{"formula": "Cd2SeTe", "sg": "Cm", "xc": "DFT-HSE06", "calculated widest gap near the Fermi level [eV]": 1.323, "calculated gap between filled and empty levels [eV]": 1.323}
{"formula": "Ag5Hg4P8Cl5", "sg": "C2/m, No. 12", "case": "neutral P vacancy (next to 1 Ag, 2 Hg and 1 P), 44-atom simulation cell, with respect to the elemental phases", "xc": "DFT-HSE06", "remark": "doubtful: it includes the strain energy of another functional's geometry", "formation energy [eV]": 2.7}
{"formula": "cadmium tin phosphide chalcopyrite", "case": "Bi replacing P, site fraction 1/16", "xc": "LAK", "remark": "doubtful: it includes the strain energy of another functional's geometry", "substitution energy [eV]": 1.1}
{"formula": "CsHg2GaSe4", "sg": "I222, No. 23", "case": "(001) surface, 13.7 Å thin film", "xc": "DFT-PBEsol", "ionization potential [eV]": 5.6}
{"formula": "thenardite-type cadmium orthosilicate", "case": "(001) surface, 11.8 Å thin film", "xc": "r2SCAN+D3(BJ)-ATM", "remark": "doubtful: it includes the strain energy of another functional's geometry", "surface energy [J/m2]": 1.1}
{"formula": "quartz (silicon dioxide)", "sg": "P3221, No. 154", "case": "Mg replacing Si, site fraction 1/9", "observed": "undoped SiO2 (quartz, P3121): band gap = 9.0 eV (approximate)", "xc": "DFT-HSE06", "calculated widest gap near the Fermi level [eV]": 4.276, "calculated gap between filled and empty levels [eV]": 2.096, "net spin moment of the cell [μB]": 2, "largest spin moment on one atom [μB]": 0.430}
{"formula": "Cs2TaBr6", "sg": "Fm-3m, No. 225", "case": "neutral interstitial Ta, 36-atom simulation cell, with respect to the elemental phases", "xc": "rev-vdW-DF2", "remark": "doubtful: it includes the strain energy of another functional's geometry", "formation energy [eV]": 3.0}
{"formula": "NbV4Fe5", "sg": "P4/mmm", "case": "(110) surface, 5.9 Å film", "xc": "DFT-r2SCAN", "remark": "doubtful", "density of states within about 0.2 eV of the Fermi level [states/eV per atom]": 0.860, "spin polarisation near the Fermi level [%]": -16.90, "largest spin moment on one atom [μB]": 2.727}
{"formula": "SrZnAsF", "sg": "P4/nmm, No. 129", "case": "(100) surface, 6.1 Å thin film", "xc": "DFT-HSE06", "surface energy [J/m2]": 0.8}
{"formula": "MgTeMoO6", "sg": "P21212, No. 18", "case": "2D sheet, 2-layer stack", "xc": "DFT-HSE06", "electron affinity [eV]": 4.6}
{"formula": "Co5GeSi4", "sg": "P4/m, No. 83", "case": "(110) surface, 9.1 Å thin film", "xc": "BEEF-vdW", "work function [eV]": 4.9}
{"formula": "MnAsS4", "sg": "C2/m", "case": "sheet, 1 layer", "xc": "DFT (LDA)", "density of states within about 0.2 eV of the Fermi level [states/eV per atom]": 0.184, "spin polarisation near the Fermi level [%]": -62.06, "largest spin moment on one atom [μB]": 2.220}